First-principles data

Calculations on Ga2AlN3 (C222) with HSE yield an energy relative to the C2221 ordering of 0.783 meV per atom.